Calculations on ZrBi2CaO6 (R3) with HSE06 yield a calculated largest gap near EF of 4.417 eV and a calculated occupied-unoccupied gap of 4.417 eV.

Calculations on a (11-20)-oriented Pd2ZrBaSb2 surface (P-3m1) (9.1 Å thin film) with HSE06 yield a CBM depth below vacuum of 3.44 eV.

Calculations on K2Cu4Nb2TeSe7 (P1) (close pair) with r2SCAN yield a pair interaction energy E_int (negative values indicate attraction) of -0.016 eV.

With r2SCAN+SOC, we obtain for a neutral V_Te center (next to 4 Zn) in Zn3MgSeTe3 (Pmm2) (32-site supercell, all Δμ = 0 relative to the elemental phases) (remark: doubtful: it includes the strain energy of another functional's geometry) a defect formation energy of 3.46 eV.

With PBEsol, we obtain for a neutral Te vacancy (site 7 of 8) in HfPtPd2Te8 (P3m1) (36-atom cell) an electronic DOS in a window of about ±0.4 eV centered on the Fermi energy of 0.466 states/eV per atom.

Calculations on a (001)-oriented film of InTi3 (thickness ≈ 10 Å, indexed as {10-10} in the underlying hexagonal cell) with PBEsol yield a calculated bandgap of 0.00 eV.

Calculations on a neutral V_Pd center (next to 4 Cr and 8 Pd) in Pd6CrMg (P4/mmm) (32-atom host supercell) with PBEsol yield an electronic DOS in a window of about ±0.4 eV centered on the Fermi energy of 0.928 states/eV per atom, a total magnetization of the cell of 0.000 μB and a largest local spin magnetic moment μ_spin of 2.770 μB.

Calculations on a (100)-oriented perovskite FeCaO3 surface (Pnma) (10.5 Å thin film) with PBEsol yield an electronic DOS in a window of about ±0.2 eV centered on the Fermi energy of 0.271 states/eV per atom, a DOS spin polarization near EF of -54.51 % and a largest local spin magnetic moment μ_spin of 2.523 μB.

Calculations on CoFe6 (R-3m) with HSE06 yield a magnetization M of 2.62 μB per atom.

Calculations on the (010) surface of Ta3W2Mo2 (P-1) (11.9 Å film) with rev-vdW-DF2 yield a calculated bandgap of 0.00 eV.

With HSE06, we obtain for Mn substituting for Cr in Fe2CrCSn (P4/mmm) (16.7% Mn) an electronic DOS in a window of about ±0.4 eV centered on the Fermi energy of 0.268 states/eV per atom, a DOS spin polarization near EF of -4.45 %, a total magnetization of the cell of 42.19 μB and a largest local spin magnetic moment μ_spin of 3.109 μB.

With r2SCAN, we obtain for a (101)-oriented Rh2BaB2 surface (I4/mmm) (11.0 Å thin film) a workfunction of 3.81 eV.

Calculations on a neutral V_F center in PdLiRbF6 (P312) (27-atom host supercell) with optB86b-vdW yield a total magnetization of the cell of 1 μB and a largest local spin magnetic moment μ_spin of 0.608 μB.

With MS0, we obtain for a W_Zr center in ZrS (P4/nmm) (1 in every 16 substituted) an electronic DOS in a window of about ±0.4 eV centered on the Fermi energy of 0.476 states/eV per atom.

With PBEsol, we obtain for GaMn2Cr (P4/mmm) (remark: doubtful; without LO-TO splitting) a highest-frequency Γ mode without LO–TO splitting of 283 cm⁻¹.

With B3LYP, we obtain for a Cl_F center (site 1 of 3) in ZnCuF5 (C2/c) (1 in every 20 substituted) (remark: not the ground state) a calculated largest gap near EF of 3.283 eV, a total magnetization of the cell of 8 μB and a largest local spin magnetic moment μ_spin of 1.279 μB.

With PET-MAD-S 1.6+D3(BJ) (machine-learned potential), we obtain for Hg3Cd3Mg2Se2Te6 (P1) an E_form of -0.56 eV atom⁻¹.

With LDA, we obtain for BaSrAgB2S6 (Cm) an electronic DOS in a window of about ±0.4 eV centered on the Fermi energy of 0.188 states/eV per atom.

Calculations on a neutral V_Nb center in NbTiSi4 (C2/m) (36-site supercell, all Δμ = 0 relative to the elemental phases) with BEEF-vdW (remark: doubtful: it includes the strain energy of another functional's geometry) yield a defect formation energy of 1.74 eV.

Calculations on Cu4Pd5W (P4/mmm) with PBEsol yield a C33 of 214.8 GPa, a C44 of 123.5 GPa, a Poisson's ratio from the Hill-averaged bulk and shear moduli of 0.345, a vL (polycrystal) of 4.932 km/s, a polycrystalline shear wave velocity of 2.400 km/s and an elastic-constant Debye temperature TD of 338.3 K.

Calculations on a (010) film of Hf2S3 (about 11 Å thick) with HSE06 yield a workfunction of 3.88 eV.

Calculations on the (11-20) surface of CoAl (P3m1) (6.7 Å film) with r2SCAN yield a workfunction of 4.29 eV.

With rVV10, we obtain for ReZrS4 (C2/m) a bulk modulus of 44 GPa.

Calculations on a (110)-oriented Sn4Co surface (I41/acd) (8.7 Å thin film) with r2SCAN yield a specific surface energy of 0.65 J/m².